First-principles data

Within DFT-PBE, the (100) surface of SnGeO4 (Cmmm) (16.3 Å film) is found to have a calculated band gap of 0.56 eV. TlBi (F4̄3m) was studied in DFT (LDA), where its density of states within about 0.2 eV of the Fermi level equals 0.282 states/eV per atom and its mean Fermi velocity equals 6.817 10⁵ m/s. the ordered GaP₀.₆As₀.₄(112̄0) surface (R3m) (5.9 Å thick) was studied in DFT-PBE, where its ionization energy equals 5.25 eV. Within DFT-PBE, a V_Te⁰ center in CsRbTeBr₆ (F4̄3m) (supercell size: 36 atoms) is found to have a calculated widest gap near the Fermi level of 1.104 eV and a calculated gap between filled and empty levels of 0.681 eV. A P_N⁰ center (site 3 of 3) in Ga₅AlN₅P (R3) (24-atom supercell, referenced to the pure elements) was studied in MACE-MPA-0 (machine-learned potential), where its formation energy equals 1.75 eV. The (001) surface of Ti3Sn2Sb2 (C2/m) (5.4 Å film) was studied in DFT-PBEsol, where its mean distance to the nearest neighbour equals 2.741 Å, its distance between the film's outermost nuclei equals 3.584 Å and its shortest distance between two atoms equals 2.731 Å. Within DFT-PBE, B2 LaHg is found to have a lattice constant a of 3.916 Å, a density of 9.385 g/cm³, a mean distance to the nearest neighbour of 3.392 Å and a mean distance from Hg to its 8 nearest neighbours of 3.392 Å. In experiments on LaHg (Pm-3m), a = 3.84 Å (A2, possibly ordered as B2). Within SevenNet-0 (machine-learned potential), Ba2TaSnO6 (Fm-3m) is found to have an elastic Debye temperature of 367.9 K. Within DFT-PBE, Cl substituting for Se (site 4 of 4) in NbWSe4 (P-3m1) (1 in 24) (remark: doubtful: it includes the strain energy of another functional's geometry) is found to have a substitution energy of -0.93 eV. A sheet of TiW2Se3Te3 was studied in DFT-PBEsol, where its mean in-plane Young's modulus of the sheet equals 70.13 N/m. A V_O⁰ center in tetragonal germanium dioxide (24-atom supercell, Ge-rich conditions) was studied in DFT-PBE (remark: doubtful: it includes the strain energy of another functional's geometry), where its formation energy equals 1.96 eV. Within PBE0@PBE, the (11-20) surface of SrPbCl4 (R-3m) (7.5 Å film) is found to have a calculated smallest direct gap of 5.545 eV. HfTi2MoN2 (C2) was studied in optB88-vdW (remark: doubtful: it includes the strain energy of another functional's geometry), where its energy of mixing from Ti3MoN2 and Hf3MoN2 in the Imm2 structure equals -10.07 meV/atom. The (100) surface of PbSi2C3 (Imm2) (8.2 Å film) was studied in PBE+D3 (remark: doubtful: it includes the strain energy of another functional's geometry), where its surface energy equals 2.25 J/m². Within DFT-PBE, a (100) surface slab of HfO₂ (hafnium oxide) (t ≈ 9 Å, outermost Hf atoms replaced with Ti) is found to have an ionization energy of 5.83 eV. Within DFT-PBE, zinc-blende Si₀.₅Ge₀.₅ (F4̄3m) is found to have a shear modulus (Hill average) of 56.61 GPa, a Young's modulus (Hill average) of 135.8 GPa, an elastic constant C11 of 132.7 GPa, an elastic constant C12 of 46.52 GPa, an elastic constant C44 of 67.98 GPa and a Poisson's ratio (Hill average) of 0.199. A Sb_P⁰ center in ordered GaP₀.₅Sb₀.₅ (R3m) (supercell size: 28 atoms) was studied in DFT-PBE, where its mean outward shift of the defect site's first shell of neighbours equals 0.208 Å and its largest shift of a host atom equals 0.238 Å. Within HSEsol, a 2D sheet of MoSeTe (Pmn2₁) (2-layer) (remark: doubtful) is found to have an ionization energy of 5.29 eV. Within DFT (LDA), TiVSi₄ (F222) (remark: doubtful: it includes the strain energy of another functional's geometry) is found to have a formation energy of -0.55 eV per atom. Hf₅ZrN₆ (P6̄m2) was studied in PET-OMat-S (machine-learned potential), where its bulk modulus equals 238 GPa. A 2D sheet of ordered Cd₀.₅Zn₀.₅Cl₂ (C2/m) (thickness 1 layer) was studied in PBEsol+D3(BJ), where its cleavage energy equals 0.33 J/m². the ordered HgSe₀.₅Te₀.₅(112̄0) surface (P3m1) (9.1 Å thick) was studied in DFT-PBE, where its electron affinity equals 4.53 eV. A 2D sheet of SnSSe (P2/m) (thickness 1 layer) was studied in PBE+D3(BJ), where its ionization energy equals 6.13 eV. Within DFT (LDA), a S_Se center in cubic palladium diselenide (1-in-16 replacement) (remark: doubtful: it includes the strain energy of another functional's geometry) is found to have a substitution energy of -0.04 eV. The (110) surface of zinc-blende BP (F-43m) (11.2 Å film) was studied in DFT-PBEsol, where its ionization energy equals 5.54 eV. Within PET-OMat-S (machine-learned potential), a Zr_Ti center in HfTi₂N₃ (P3̄m1) (1-in-8 replacement) is found to have a substitution energy of 0.10 eV. Within HSEsol, the GeSi₂(112̄0) surface (P3m1) (d_slab = 3.9 Å, hydrogen termination) is found to have a calculated band gap of 2.82 eV. Within DFT-PBEsol, a V_Au⁰ center in Na₂AuSn (F4̄3m) (supercell size: 32 atoms) is found to have a density of states within about 0.4 eV of the Fermi level of 0.359 states/eV per atom. The (11-20) surface of ZnSnAsSb (R3m) (8.5 Å film) was studied in PW91, where its electron affinity equals 4.34 eV. Within PBE+D3(BJ), a Hᵢ⁰ center in WS₂ (tungsten disulfide) (P6₃/mmc) (supercell size: 24 atoms) is found to have a largest shift of a host atom of 0.086 Å. A 2D sheet of monoclinic gallium telluride (thickness 1 layer) was studied in r²SCAN+D3(BJ) (remark: doubtful: it includes the strain energy of another functional's geometry), where its cleavage energy equals 0.35 J/m². Within DFT-PBE, a W_Nb center in HfNbGa₄ (Pmmm) (1-in-6 replacement) is found to have a substitution energy of 1.55 eV.